Calculated properties

* KNa2BiI6 in C2, No. 5: r2SCAN+rVV10 calculated minimum direct band gap with spin-orbit coupling 2.20 eV
* SrCaMgSbAs in Cmc2_1, No. 36: r2SCAN+rVV10 shifted to the HSE06 gap calculated absorption edge offset above Eg 0.58 eV, direct absorption onset at α = 10 μm⁻¹ 2.63 eV, direct absorption coefficient at 589 nm 0.49 per μm, theoretical maximum power conversion efficiency of a 0.5 μm thick solar cell from direct absorption 13.2 %
* NaLiTiS3 in P21/m: r2SCAN shifted to the HSE06 gap refractive index n (λ → ∞) 2.65, clamped-ion dielectric permittivity ε(∞) 7.05, refractive index n (λ = 589 nm) 3.43, static electronic birefringence 0.384, birefringence value (Δn) at λ = 589 nm 1.398, direct absorption onset at α = 1 μm⁻¹ 1.86 eV
* Mn12Rh4N in P2/m: r2SCAN main component Vzz of the EFG tensor at N 0.36 ×10²¹ V/m², ηQ(N) 0.94, abs(CQ) for N 0.177 MHz, highest ν_NQR(N) 0.174 MHz
* Cs2TlCrF6 in Fm-3m, No. 225: r2SCAN+U shifted to the HSE06 gap refractive index n (λ → ∞) 1.62, clamped-ion dielectric permittivity ε(∞) 2.63, refractive index n (λ = 589 nm) 1.64, Abbe no. 50, direct absorption onset at α = 1 μm⁻¹ 6.53 eV, calculated absorption edge offset above Eg 0.79 eV
* HfFeZn2 in Cmcm, No. 63: r2SCAN Bader volume averaged over Hf sites 15.2 Å³, Bader volume averaged over Fe sites 15.4 Å³, Bader volume averaged over Zn sites 15.4 Å³
* Sr2NiCuN in P4/mmm, No. 123: r2SCAN imaginary part of the interband dielectric function at 0.5 eV 28, imaginary part of the interband dielectric function at 0.75 eV 16, imaginary part of the interband dielectric function at 1 eV 13, imaginary part of the interband dielectric function at 1.25 eV 10, imaginary part of the interband dielectric function at 1.5 eV 11, imaginary part of the interband dielectric function at 2 eV 10
* FrBiMgTe3 in P2_1/m, No. 11: r2SCAN+rVV10 Bader volume averaged over Fr sites 45.0 Å³, Bader volume averaged over Bi sites 26.9 Å³, Bader volume averaged over Mg sites 7.3 Å³, Bader volume averaged over Te sites 51.5 Å³
* MnPdAs in P-62m, No. 189: r2SCAN main component Vzz of the EFG tensor at Mn 1.25 ×10²¹ V/m², ηQ(Mn) 0.88, abs(CQ) for Mn 9.97 MHz, highest ν_NQR(Mn) 2.69 MHz
* NaPrFeH6 in P3m1, No. 156: HSE06 (remark: 4f levels left out) calculated bandgap 2.97 eV
* La2Cu4AgAl3 in P-4m2: r2SCAN calculated bandgap 0.00 eV
* C17H16N2 in P-1, No. 2: r2SCAN+rVV10 modulus of rigidity (G) 5.1 GPa, Young modulus 13.4 GPa, transverse contraction ratio 0.31, D_calc 1.30 g/cm³, inverse volume compressibility 11.6 GPa, elastic anisotropy index Aᵁ 2.3